Q: What does r²SCAN give for Ca3AuGa2 (Cmmm)?
A: The field gradient Vzz (Ga) is -0.69 ×10²¹ V/m², the field gradient's asymmetry (Ga) is 0.48, the quadrupole coupling size (Ga) is 2.85 MHz and the highest NQR line (Ga) is 1.48 MHz.

Task: estimate the r2SCAN+rVV10 result for Sc5Te8 (C2/m).
Answer: mean Bader charge (Sc) 1.67 e and mean Bader charge (Te) -1.04 e

Q: What does r2SCAN+rVV10 give for Ba3Ta2O7 (Cmmm)?
A: The states at the Fermi level is 0.38 per eV per atom.

Q: What does r²SCAN give for Nb3NiRu2 (Cmmm)?
A: The reflectance (450 nm) is 57 %, the reflectance (550 nm) is 56 %, the reflectance (633 nm) is 57 % and the reflectance (650 nm) is 58 %.

Q: What does r2SCAN+rVV10 give for C6H8KN5O2 (C2/c)?
A: The shear modulus is 6.0 GPa, the Young's modulus is 16.0 GPa, the Poisson ratio is 0.34, the density is 1.58 g/cm³, the hydrostatic bulk modulus is 14.0 GPa and the universal anisotropy index is 2.8.

Q: What does r²SCAN give for Y2Ir2In (C2/c)?
A: The states at the Fermi level per eV per atom of its element (Y 4d) is 0.68, the states at the Fermi level per eV per atom of its element (Ir 5d) is 0.63, the states at the Fermi level per eV per atom of its element (In 5s) is 0.081 and the states at the Fermi level per eV per atom of its element (In 5p) is 0.44.

Q: What does r²SCAN give for LaMg2PtSi (I4mm)?
A: The mean Bader basin volume (La) is 23.0 Å³, the mean Bader basin volume (Mg) is 6.8 Å³, the mean Bader basin volume (Pt) is 38.8 Å³ and the mean Bader basin volume (Si) is 32.4 Å³.

Q: What does r²SCAN give for the 99Ru Mössbauer spectrum of Tl2Cu3RuF12 (C2/m)?
A: The isomer shift against Ru metal (Ru) is -0.34 mm/s, the quadrupole coupling (Ru) is 1.63 mm/s, the field gradient Vzz (Ru) is 21.0 ×10²¹ V/m² and the field gradient's asymmetry (Ru) is 0.89.

Q: What does r²SCAN give for La6Co3Ga (P21/m)?
A: The electrons per atom (filled shells, La 5d) is 2.3, the band centre from the Fermi level (filled shells, La 5d) is -1.60 eV, the electrons per atom (filled shells, La 4f) is 0.2, the band centre from the Fermi level (filled shells, La 4f) is -1.27 eV, the electrons per atom (filled shells, Co 3d) is 8.0 and the band centre from the Fermi level (filled shells, Co 3d) is -1.49 eV.

Q: What does r²SCAN give for RbK4Ag3F12 (Im-3)?
A: The calculated whole band gap of the insulating spin is 2.52 eV.

Q: What does r2SCAN+rVV10 give for Y4CI5 (C2/m)?
A: The width of hyperbolic range is 0.48 eV and the mean interband ε2 from 800 to 2500 nm is 3.9.

Task: estimate the r²SCAN result for MgZr2Pt9 (P4/mmm).
Answer: shear modulus 98.4 GPa, Young's modulus 258 GPa, Poisson ratio 0.31, density 17.1 g/cm³, hydrostatic bulk modulus 227 GPa and universal anisotropy index 0.29